DFT results

Crystal, Symmetry, Functional, Density of states N(E) averaged over approximately E_F ± 0.2 eV [states/eV per atom], Polycrystalline shear modulus in the Voigt-Reuss-Hill approximation [GPa], Modulus of elasticity (Hill average) [GPa], ν_H, Longitudinal sound velocity v_l (polycrystalline) [km s⁻¹], Polycrystalline shear wave velocity [km s⁻¹]
Ag2Al, Cmcm, PBEsol, 0.272, 38.30, 103.5, 0.351, 4.465, 2.139